gas-phase dissociation Ir(CO)(CNMe) → Ir(CO) + CNMe, CNMe: methyl isocyanide
functional: PBE0-D3(BJ)//ωB97X-D3(BJ)
remark: not checked against measurements
bond dissociation energy at 0 K: 2.47 eV

diamond cubic Si [Fd-3m], Pt on Si's site, net spin 0 μB at charge +2 and 1 μB at charge +1
functional: HISS
remark: such values missed their lab check
emission width at 0 K (electron capture at charge +2): 0.12 eV

α-cristobalite SiO2(101) with 4.9 single silanols per nm², reaction O-H* + SiMe3(OMe) + NH3 → O-SiMe3* + MeOH + NH3 (first ligand exchange), 1.63 nm² cell
functional: HSE06-D3(BJ)//r²SCAN+rVV10
remark: r2SCAN+rVV10 missed its lab check on barriers; a higher saddle may lie on the way; a lower path may exist; the saddle covers only a later part of the step
activation barrier (from the adsorbed state): 1.34 eV
transition-state energy (relative to the separated reactants): -0.23 eV
reverse barrier (from the adsorbed products): 1.25 eV

In-Ga-Zn oxide (amorphous, 3:1:2 metal atomic ratio), O atom (bonded to 3 In and 1 Zn at 2.02 to 2.26 Å) (the highest in coupling of 3 such), melt-quench model no. 4, without defects
functional: r²SCAN with semicore states
remark: such values missed their lab check; a learned potential made the glass
quadrupole coupling C_Q of ¹⁷O: 3.79 MHz